According to optB88-vdW, PbPtPO6 (P312) has a density of states within about 0.2 eV of the Fermi level of 0.741 states/eV per atom.
According to r2SCAN, La3O4Br (P4/mmm) (using the Ac3O4Br cell parameters) has a lowest optical phonon at the zone centre (negative if imaginary) of -36.12 cm⁻¹, a mean electronic relative permittivity of 3.854, a long-wavelength refractive index (mean over directions) of 1.963 and a birefringence (extraordinary less ordinary index) of -0.177.